Simulation summary

formula; symmetry; method; result
Pd3Ag6Au2; No. 2; r2SCAN; "plasma frequency 5.93 eV; rms Fermi velocity 9.32 ×10⁵ m/s; resistivity times mean free path 13.5 ×10⁻¹⁶ Ω m²; lowest plasma frequency 5.17 eV; highest plasma frequency 6.35 eV; resistivity times mean free path along best axis 11.9 ×10⁻¹⁶ Ω m²"
TaCoRh; P63/mmc; r2SCAN; "plasma frequency 2.87 eV; rms Fermi velocity 3.01 ×10⁵ m/s; resistivity times mean free path 19.7 ×10⁻¹⁶ Ω m²; lowest plasma frequency 2.51 eV; highest plasma frequency 3.48 eV; resistivity times mean free path along best axis 13.4 ×10⁻¹⁶ Ω m²"
Y4MgS2; No. 63; r²SCAN+rVV10; "plasma frequency 2.20 eV; rms Fermi velocity 2.75 ×10⁵ m/s; resistivity times mean free path 30.5 ×10⁻¹⁶ Ω m²; lowest plasma frequency 1.56 eV; highest plasma frequency 2.81 eV; resistivity times mean free path along best axis 20.0 ×10⁻¹⁶ Ω m²"
LaAuPb; No. 194; r2SCAN; "plasma frequency 1.95 eV; rms Fermi velocity 4.88 ×10⁵ m/s; resistivity times mean free path 69.2 ×10⁻¹⁶ Ω m²; lowest plasma frequency 1.14 eV; highest plasma frequency 2.25 eV; resistivity times mean free path along best axis 55.1 ×10⁻¹⁶ Ω m²"
Ca2MnGaO5; Ima2; r²SCAN+U; "plasma frequency 1.51 eV; rms Fermi velocity 4.18 ×10⁵ m/s; resistivity times mean free path 98.0 ×10⁻¹⁶ Ω m²; lowest plasma frequency 1.36 eV; highest plasma frequency 1.68 eV; resistivity times mean free path along best axis 89.4 ×10⁻¹⁶ Ω m²"
Hf2GaC; R3m; r2SCAN; "plasma frequency 4.16 eV; rms Fermi velocity 7.11 ×10⁵ m/s; resistivity times mean free path 20.6 ×10⁻¹⁶ Ω m²; lowest plasma frequency 1.66 eV; highest plasma frequency 4.95 eV; resistivity times mean free path along best axis 14.6 ×10⁻¹⁶ Ω m²"
Au2ZrGa; No. 139; r2SCAN; "plasma frequency 5.38 eV; rms Fermi velocity 6.56 ×10⁵ m/s; resistivity times mean free path 12.1 ×10⁻¹⁶ Ω m²; lowest plasma frequency 4.99 eV; highest plasma frequency 6.08 eV; resistivity times mean free path along best axis 9.11 ×10⁻¹⁶ Ω m²"
Ca4AuSnN2; No. 38; r2SCAN; "plasma frequency 3.05 eV; rms Fermi velocity 6.02 ×10⁵ m/s; resistivity times mean free path 39.6 ×10⁻¹⁶ Ω m²; lowest plasma frequency 0.71 eV; highest plasma frequency 4.51 eV; resistivity times mean free path along best axis 22.5 ×10⁻¹⁶ Ω m²"
Sr2RhSb2; No. 12; r²SCAN+rVV10; "plasma frequency 2.86 eV; rms Fermi velocity 3.77 ×10⁵ m/s; resistivity times mean free path 24.6 ×10⁻¹⁶ Ω m²; lowest plasma frequency 1.96 eV; highest plasma frequency 4.02 eV; resistivity times mean free path along best axis 13.2 ×10⁻¹⁶ Ω m²"
BaMg2Zn2Ge2; R-3m; r2SCAN; "plasma frequency 3.62 eV; rms Fermi velocity 6.88 ×10⁵ m/s; resistivity times mean free path 28.7 ×10⁻¹⁶ Ω m²; lowest plasma frequency 2.78 eV; highest plasma frequency 3.97 eV; resistivity times mean free path along best axis 24.8 ×10⁻¹⁶ Ω m²"
Sc6NiZn5; No. 65; r2SCAN; "plasma frequency 3.86 eV; rms Fermi velocity 3.98 ×10⁵ m/s; resistivity times mean free path 13.7 ×10⁻¹⁶ Ω m²; lowest plasma frequency 3.09 eV; highest plasma frequency 4.51 eV; resistivity times mean free path along best axis 10.1 ×10⁻¹⁶ Ω m²"
Y6PtSn2; P-62m; r2SCAN; "plasma frequency 2.33 eV; rms Fermi velocity 3.30 ×10⁵ m/s; resistivity times mean free path 32.2 ×10⁻¹⁶ Ω m²; lowest plasma frequency 1.28 eV; highest plasma frequency 3.61 eV; resistivity times mean free path along best axis 14.3 ×10⁻¹⁶ Ω m²"
ScZrNi2Sb2; I-42d; r2SCAN; "plasma frequency 3.46 eV; rms Fermi velocity 4.59 ×10⁵ m/s; resistivity times mean free path 19.2 ×10⁻¹⁶ Ω m²; lowest plasma frequency 3.27 eV; highest plasma frequency 3.55 eV; resistivity times mean free path along best axis 18.6 ×10⁻¹⁶ Ω m²"
Y8As3S4; No. 12; r2SCAN; "plasma frequency 2.82 eV; rms Fermi velocity 4.51 ×10⁵ m/s; resistivity times mean free path 31.3 ×10⁻¹⁶ Ω m²; lowest plasma frequency 2.77 eV; highest plasma frequency 2.91 eV; resistivity times mean free path along best axis 30.2 ×10⁻¹⁶ Ω m²"
La2Cu3Zn4Al; No. 115; r2SCAN; "plasma frequency 4.46 eV; rms Fermi velocity 4.50 ×10⁵ m/s; resistivity times mean free path 11.9 ×10⁻¹⁶ Ω m²; lowest plasma frequency 3.39 eV; highest plasma frequency 4.91 eV; resistivity times mean free path along best axis 9.78 ×10⁻¹⁶ Ω m²"
Gd3Ni6Al2; No. 229; r2SCAN; "plasma frequency 2.26 eV; rms Fermi velocity 3.03 ×10⁵ m/s; resistivity times mean free path 31.0 ×10⁻¹⁶ Ω m²; spin polarisation of current -7 %"
Sc2PtSi2; No. 71; r2SCAN; "plasma frequency 4.14 eV; rms Fermi velocity 4.30 ×10⁵ m/s; resistivity times mean free path 13.0 ×10⁻¹⁶ Ω m²; lowest plasma frequency 2.63 eV; highest plasma frequency 5.09 eV; resistivity times mean free path along best axis 8.85 ×10⁻¹⁶ Ω m²"
La2YS3; I4/mmm; r2SCAN; "plasma frequency 5.16 eV; rms Fermi velocity 6.67 ×10⁵ m/s; resistivity times mean free path 13.1 ×10⁻¹⁶ Ω m²; lowest plasma frequency 4.89 eV; highest plasma frequency 5.29 eV; resistivity times mean free path along best axis 12.4 ×10⁻¹⁶ Ω m²"
Hf2BCl2; No. 166; r²SCAN+rVV10; "plasma frequency 4.01 eV; rms Fermi velocity 7.45 ×10⁵ m/s; resistivity times mean free path 22.8 ×10⁻¹⁶ Ω m²; lowest plasma frequency 0.42 eV; highest plasma frequency 4.90 eV; resistivity times mean free path along best axis 15.3 ×10⁻¹⁶ Ω m²"
MgHf2C; R-3m; r2SCAN; "plasma frequency 3.59 eV; rms Fermi velocity 4.15 ×10⁵ m/s; resistivity times mean free path 18.0 ×10⁻¹⁶ Ω m²; lowest plasma frequency 2.63 eV; highest plasma frequency 3.98 eV; resistivity times mean free path along best axis 14.9 ×10⁻¹⁶ Ω m²"
SrPd4BiAs2; No. 123; r2SCAN; "plasma frequency 4.47 eV; rms Fermi velocity 6.05 ×10⁵ m/s; resistivity times mean free path 15.4 ×10⁻¹⁶ Ω m²; lowest plasma frequency 3.93 eV; highest plasma frequency 4.72 eV; resistivity times mean free path along best axis 13.9 ×10⁻¹⁶ Ω m²"
Ca2Au2Hg3; Cmmm; r2SCAN; "plasma frequency 4.70 eV; rms Fermi velocity 7.81 ×10⁵ m/s; resistivity times mean free path 18.3 ×10⁻¹⁶ Ω m²; lowest plasma frequency 4.37 eV; highest plasma frequency 5.21 eV; resistivity times mean free path along best axis 15.4 ×10⁻¹⁶ Ω m²"
Pt2IrSe6; C2/m; r²SCAN+rVV10; "plasma frequency 2.26 eV; rms Fermi velocity 3.67 ×10⁵ m/s; resistivity times mean free path 37.6 ×10⁻¹⁶ Ω m²; lowest plasma frequency 1.40 eV; highest plasma frequency 2.78 eV; resistivity times mean free path along best axis 25.0 ×10⁻¹⁶ Ω m²"
Ca2RhO3; Immm; r2SCAN; "plasma frequency 3.05 eV; rms Fermi velocity 5.47 ×10⁵ m/s; resistivity times mean free path 30.0 ×10⁻¹⁶ Ω m²; lowest plasma frequency 0.11 eV; highest plasma frequency 4.44 eV; resistivity times mean free path along best axis 13.6 ×10⁻¹⁶ Ω m²"
LaZrGe; No. 139; r2SCAN; "plasma frequency 2.90 eV; rms Fermi velocity 3.69 ×10⁵ m/s; resistivity times mean free path 23.4 ×10⁻¹⁶ Ω m²; lowest plasma frequency 1.68 eV; highest plasma frequency 3.34 eV; resistivity times mean free path along best axis 17.5 ×10⁻¹⁶ Ω m²"
La4NiIr; No. 12; r2SCAN; "plasma frequency 3.31 eV; rms Fermi velocity 3.89 ×10⁵ m/s; resistivity times mean free path 18.4 ×10⁻¹⁶ Ω m²; lowest plasma frequency 2.68 eV; highest plasma frequency 3.68 eV; resistivity times mean free path along best axis 15.2 ×10⁻¹⁶ Ω m²"
FeRh2Ir5; No. 139; r2SCAN; "plasma frequency 4.22 eV; rms Fermi velocity 3.32 ×10⁵ m/s; resistivity times mean free path 10.2 ×10⁻¹⁶ Ω m²; lowest plasma frequency 3.90 eV; highest plasma frequency 4.37 eV; resistivity times mean free path along best axis 9.88 ×10⁻¹⁶ Ω m²"
ScNiAl2; Cmcm; r2SCAN; "plasma frequency 4.03 eV; rms Fermi velocity 4.92 ×10⁵ m/s; resistivity times mean free path 16.1 ×10⁻¹⁶ Ω m²; lowest plasma frequency 3.10 eV; highest plasma frequency 4.83 eV; resistivity times mean free path along best axis 11.8 ×10⁻¹⁶ Ω m²"
Cr2MnIr9; No. 2; r2SCAN; "plasma frequency 2.99 eV; rms Fermi velocity 2.50 ×10⁵ m/s; resistivity times mean free path 15.3 ×10⁻¹⁶ Ω m²; lowest plasma frequency 2.72 eV; highest plasma frequency 3.26 eV; resistivity times mean free path along best axis 12.7 ×10⁻¹⁶ Ω m²"
SnBi; No. 129; r²SCAN+rVV10; "plasma frequency 5.87 eV; rms Fermi velocity 10.6 ×10⁵ m/s; resistivity times mean free path 16.2 ×10⁻¹⁶ Ω m²; lowest plasma frequency 3.88 eV; highest plasma frequency 6.64 eV; resistivity times mean free path along best axis 13.0 ×10⁻¹⁶ Ω m²"
NpPd2Au3; Imm2; r2SCAN; "plasma frequency 2.95 eV; rms Fermi velocity 5.71 ×10⁵ m/s; resistivity times mean free path 33.0 ×10⁻¹⁶ Ω m²; lowest plasma frequency 2.54 eV; highest plasma frequency 3.31 eV; resistivity times mean free path along best axis 27.1 ×10⁻¹⁶ Ω m²"
BaPd3Cu2; No. 191; r2SCAN; "plasma frequency 3.36 eV; rms Fermi velocity 5.13 ×10⁵ m/s; resistivity times mean free path 24.2 ×10⁻¹⁶ Ω m²; lowest plasma frequency 3.05 eV; highest plasma frequency 3.92 eV; resistivity times mean free path along best axis 21.7 ×10⁻¹⁶ Ω m²"